Simulation summary

We ran HISS on H_i near the SiO₂/Si(001) interface in model 3 (5.6 Å into the amorphous SiO2 from interface 1, bonded to 1 O at charge +1, bonded to 1 Si at charge -1, Fermi level at the VBM of Si, against H2 molecules) (remark: one site in one model; its depth differs with its charge; not checked against measurements) and found that its formation energy (charge -1) is 3.15 eV. We ran DD-PBE0 on chlorine substituting for oxygen in amorphous InGaZnO₄ (fourfold O site in the pristine host, with Ga at 1.92 Å and Zn at 1.94, 1.99 and 2.06 Å) (remark: a learned potential made the glass; not checked against measurements; one site in one model) and found that its reaction energy of filling the O vacancy (negative if favourable) (from ½Cl2, charge 0 when empty and +1 when filled, Fermi level at the conduction band minimum) is -2.00 eV and its reaction energy of filling the O vacancy (negative if favourable) (from ½Cl2, charge +2 when empty and +1 when filled, Fermi level at the conduction band minimum) is -3.30 eV. We ran TASK on an O vacancy with added Cl near the interface of orthorhombic Hf0.5Zr0.5O2(100) on amorphous SiO2 (0.3 Å into the orthorhombic Hf0.5Zr0.5O2 from interface 1) (remark: one site in one model; a metastable level in HSE06; includes a wider rearrangement of the stack; the same calculation in HSE06 missed its lab check) and found that its transition level above valence band of orthorhombic Hf0.5Zr0.5O2 (+3/+2) is 0.15 eV, its transition level above valence band of orthorhombic Hf0.5Zr0.5O2 (+2/+1) is 0.11 eV, its transition level above valence band of orthorhombic Hf0.5Zr0.5O2 (+1/0) is 4.83 eV and its transition level above valence band of orthorhombic Hf0.5Zr0.5O2 (0/-1) is 3.60 eV. When the wet-etch step in which H₃PO₄ in water breaks the Ga-N bond of the GaN cluster model Ga(OH)₂(H₂O)-NHGa(OH)₂(H₂O) (3 additional explicit waters, etchant concentration 1 mol/L, via initial coordination of the entering group to the metal) is calculated with PBE0-D3(BJ)/SMD//B3LYP-D4 (remark: this method missed its lab check; includes the metal's uptake of water; the metal may hold too few waters; forms with a further bridge, which can be much lower, were left out), the Gibbs energy of the reactant complex relative to the separated reactants (25 °C) is -26.9 kJ/mol, the Gibbs energy of the intermediate relative to the separated reactants (with the bond whole and a new group other than water on the metal, 25 °C) is -54.8 kJ/mol, the Gibbs energy of the second transition state relative to the separated reactants (Ga-N breaks and H transfer, 25 °C) is 11.1 kJ/mol and the Gibbs energy of the product complex relative to the separated reactants (25 °C) is -63.6 kJ/mol. When Ge(OEt)4 adsorbed on hydroxylated α-Al2O3(0001), with 15.3 bridging OH per nm² (coverage 0.73 per nm², intact) is calculated with r2SCAN+rVV10, the net Bader charge on the adsorbate is 0.01 e and the vacuum level shift on adsorption is -0.41 eV. When an O atom (bonded to 4 In; 3.12 Å from the defect) at an O vacancy holding two H (charge +2; as one H on metal and a hydroxyl; the missing O was bonded to 4 In; nearest metals In at 2.1 Å, In at 2.2 Å, In at 2.3 Å, In at 2.3 Å and In at 3.4 Å) in amorphous In-Ga-Zn-O (In:Ga:Zn = 10:1:1) is calculated with HSE06 on r2SCAN geometries (remark: such values missed their lab check; a learned potential made the glass), the quadrupole coupling C_Q of ¹⁷O is -1.98 MHz. We ran RPBE on interstitial H at the metastable form of the coincidence interface of IrAl(110) with O-terminated α-quartz SiO2(0001) (1 solute per 1.27 nm², 10:6 surface unit cell match, twist angle 0°, SiO₂ strain 1.4% and -0.6%) (remark: the same calculation in r2SCAN missed its lab check; an idealized interface, with no sites tried inside the SiO2; the partner has distorted; the clean interface may be only metastable; the conductor would break within itself first; the fracture surfaces are metastable; the bare oxygen-rich face may have a lower form) and found that its Rice-Wang change in the work of separation per solute atom (negative if embrittling) (solute on the IrAl fracture surface) is 0.19 eV. We ran r2SCAN on an O atom (bonded to 1 Ga and 2 Zn; 2.83 Å from the defect) at an O vacancy holding one H (charge +1; as H on metal; the missing O was bonded to 2 Ga and 2 Zn; nearest metals Ga at 1.8 Å, Ga at 2.3 Å, Zn at 2.3 Å, Zn at 2.5 Å and Zn at 3.2 Å) in amorphous In-Ga-Zn-O (In:Ga:Zn = 1:3:6) (remark: such values missed their lab check; a learned potential made the glass) and found that its quadrupole coupling C_Q of ¹⁷O is 4.89 MHz and its field-gradient asymmetry η is 0.31. When AlCl₃ adsorbed on GaN(0001) with NH₂ on 3/4 of the top Ga atoms and NH₃ on the remaining 1/4 (intact molecule, surface coverage 0.95 nm^-2) is calculated with r2SCAN+rVV10 (remark: the slab has an unscreened polarization field), the net Bader charge on the adsorbate is -0.01 e and the vacuum level shift on adsorption is 1.56 eV. We ran r2SCAN on monoclinic HfO₂ with a (3̄11) twin boundary (remark: not checked against measurements) and found that its work of separation is 2.31 J/m². We ran ωB97M-V/SMD//B3LYP-D4 on the first intermediate in the aqueous cleavage of the Sn-O bond of Sn(OH)2F-OSn(OH)3 (a cluster model of SnO2) by HF with H3O⁺ (3 further explicit waters, etchant at 1 mol/L, its parts already together, a path on which the metal first binds the new group; at this point: with the bond whole and a new group other than water on the metal) and found that its Sn-O Wiberg bond order (bond to the leaving group) is 0.42, its intrinsic atomic orbital charge on the central Sn is 2.08 e and its intrinsic atomic orbital charge on the leaving O is -0.85 e. We ran harmonic transition-state theory on optB88-vdW//rev-vdW-DF2 on CH₃CH₂OH* dissociation to CH₂CH₂OH* + H* on F/Ir(111) with 11.6 F atoms/nm² (lateral cell area: 1.03 nm²) (remark: the same calculation in rev-vdW-DF2 missed its lab check on clean surfaces' barriers) and found that its log10 of the forward rate constant in s⁻¹ (200 °C) is 6.9, its log10 of the forward rate constant in s⁻¹ (300 °C) is 7.9, its log10 of the forward rate constant in s⁻¹ (400 °C) is 8.6 and its log10 of the backward rate constant in s⁻¹ (300 °C, per site at unit coverages) is 7.4. When the reaction 1/2 H2(g) → H(surface) on initially unpassivated AlN(101̄0) with hydrogen adsorbed to an areal density of 4.3 atoms/nm² (A = 0.93 nm² per surface cell) is calculated with rev-vdW-DF2//r2SCAN+rVV10 (remark: not checked against measurements), the mean reaction energy (from zero up to this coverage) is -0.87 eV and the mean reaction energy (from 2.2 per nm² up to this coverage) is -0.96 eV. When the reaction C4H12NSi* + H2O → C4H13NOSi + H* at a full inhibitor layer of bis(dimethylamino)dimethylsilane (bound by SiMe2(NMe2)2 + H* → SiC4H12N* + C2H7N; 3.1 per nm²) on a-Ta₂O₅ (4.7 OH/nm²) (slab cell with a surface area of 1.27 nm²) is calculated with r2SCAN+rVV10 (remark: one patch of a glass that a learned potential made; the slab has a lower form), the length of the new H-O bond in the product is 0.96 Å. When Rh_6 cluster on 1L-WS₂ (lowest total energy among the structures sampled, no cluster-surface reaction) is calculated with rev-vdW-DF2 (remark: the same calculation in r2SCAN+rVV10 missed its lab check), the binding energy per atom against isolated adatoms (positive if bound) is 1.06 eV, the energy to detach one atom as an isolated adatom is 1.69 eV, the energy per atom relative to the bulk metal is 2.06 eV, the binding energy per atom against free atoms (positive if bound) is 4.05 eV, the energy to split into adsorbed clusters of 4 and 2 atoms is 2.47 eV and the energy to split into adsorbed clusters of 3 and 3 atoms is 3.00 eV. We ran HSE06 on t-phase Hf₀.₅Zr₀.₅O₂ (space group P42/nmc) with 12.5 cation% Lu and 12.5 cation% Ta (no applied stress, one SQS realization with cell contents Hf₁₂Zr₁₂Lu₄Ta₄O₆₄) (remark: not checked against measurements) and found that its calculated band gap (counting any defect levels) is 5.44 eV.